TiNiIrPt [#47] / r²SCAN / EFG tensor eigenvalue V_zz for Ti: -1.43 ×10²¹ V/m² / quadrupole asymmetry parameter for titanium: 0.90 / size of the Ti NMR quadrupolar coupling C_Q: 8.55 MHz / position of the highest-frequency peak in the titanium NQR spectrum: 1.67 MHz / EFG tensor eigenvalue V_zz for Ni: -1.82 ×10²¹ V/m² / quadrupole asymmetry parameter for nickel: 0.11
stannite copper manganese tin selenide [#121] / r²SCAN / per-atom electron population of the occupied Sn(5p) states: 2.0 / per-atom electron population of the occupied Se(4p) states: 4.8 / VBM-referenced center of mass of the occupied Se 4p partial DOS: -3.67 eV
Ba2MnZrTe5 [Cmc21] / r²SCAN+rVV10 / computed minimum direct band gap: 0.44 eV / computed E_g (with SOC): 0.21 eV
Ca4Cu3Au [Pmm2] / r²SCAN (remark: metallic, and in good metals electrons carry most of the heat) / bulk/shear modulus ratio: 2.09 / compressional wave velocity: 3.87 km s⁻¹ / transverse sound velocity: 2.09 km s⁻¹ / average sound speed v_avg: 2.33 km s⁻¹ / Debye temperature: 241 K / minimum phonon thermal conductivity: 0.54 W/m-K
NaSrScCl₆ [#163] / r²SCAN+rVV10 / E_f: -2.54 eV/atom
BiRhBr₆ [#5] / r²SCAN+rVV10 / average partial charge on bismuth by Bader partitioning: 1.51 e / average partial charge on rhodium by Bader partitioning: 0.73 e / average partial charge on bromine by Bader partitioning: -0.37 e
(NH₄)₂ReF₆ [#164] / r²SCAN+rVV10 shifted to the HSE06 gap / photon energy at which the direct absorption coefficient reaches 1 μm⁻¹: 4.21 eV / computed absorption threshold measured from the band-gap energy: 0.07 eV / photon energy at which the direct absorption coefficient reaches 10 μm⁻¹: 8.21 eV / linear absorption coefficient (direct transitions, 589 nm): 0.00 per μm / ideal solar cell efficiency for a 0.5 μm thick absorber with direct absorption only: 0.0 %
Sr₂PdPt₄Ga₃ [#115] / r²SCAN / density of states at the Fermi energy including spin-orbit interaction: 0.39 per eV per atom
Y₃ReO₈ [#14] / r²SCAN shifted to the HSE06 gap / long-wavelength refractive index: 2.32 / high-frequency dielectric constant ε_∞: 5.36 / refractive index at 589 nm: 2.45 / optical birefringence (λ → ∞): 0.042 / Δn at 589 nm: 0.050 / constringence: 12
MgIrZnSi [#186] / r²SCAN / minimum Ir–Si interatomic distance: 2.37 Å / minimum Mg–Zn interatomic distance: 2.71 Å
indium tantalate [#12] / r²SCAN / average partial charge on indium by Bader partitioning: 2.03 e / average partial charge on tantalum by Bader partitioning: 3.01 e / average partial charge on oxygen by Bader partitioning: -1.26 e
CaLa6Te8 [Fm-3m] / r²SCAN+rVV10 / L*: 47 / a*: 5 / CIELAB b*: -18 / C* value in CIELAB color space: 18
ordered In₀.₄Ga₀.₆ [#166] / r²SCAN / Ga–Ga nearest-neighbor distance: 2.78 Å / In–In nearest-neighbor distance: 3.06 Å / minimum In–Ga interatomic distance: 3.08 Å
ordered CsBr₀.₈Cl₀.₂ [#71] / r²SCAN+rVV10 / volume per atom: 45.9 A^3/atom
UCu₂P₂ [#164] / r²SCAN / U spin moment magnitude (with SOC): 1.84 μ_B
CoGa₅ [#140] / r²SCAN / E_f: -0.11 eV/atom
L10 PtCd / r²SCAN / real dielectric function ε_1(633 nm): -5.9 / absorptive part ε_2 of the complex permittivity for 633 nm light: 15
Sc₄Cu₃Ga [#166] / r²SCAN / elastic stiffness constant C11: 160 GPa / elastic stiffness constant C12: 68.6 GPa / elastic stiffness constant C13: 53.1 GPa / elastic stiffness constant C33: 172 GPa / elastic stiffness constant C44: 41.5 GPa / elastic stiffness constant C14: -16.8 GPa
SrAu2Al3 [C2/m] / r²SCAN / L*: 78 / a*: 6 / CIELAB b*: 7 / C* value in CIELAB color space: 10
Y3PtZn3Ge2 [P-62m] / r²SCAN (remark: metallic, and in good metals electrons carry most of the heat) / bulk/shear modulus ratio: 1.84 / compressional wave velocity: 4.60 km s⁻¹ / transverse sound velocity: 2.58 km s⁻¹ / average sound speed v_avg: 2.87 km s⁻¹ / Debye temperature: 317 K / minimum phonon thermal conductivity: 0.75 W/m-K
Y₃Mg₃C [#227] / r²SCAN / average partial charge on yttrium by Bader partitioning: 1.42 e / average partial charge on magnesium by Bader partitioning: -0.59 e / average partial charge on carbon by Bader partitioning: -2.48 e
Y2Cu5Ga3 [Ibam] / r²SCAN / ε_2 at 3 eV excluding the intraband (Drude) term: 6.7 / ε_2 at 5 eV excluding the intraband (Drude) term: 7.7
LiPdGaO₄ [#74] / r²SCAN / E_above_hull: 0.0 meV per atom / cohesive energy E_c: 4.36 eV/atom / crystallographic density D_x: 5.57 g/cm³
MgNi₅Al₄ [#123] / r²SCAN / volume per atom: 12.2 A^3/atom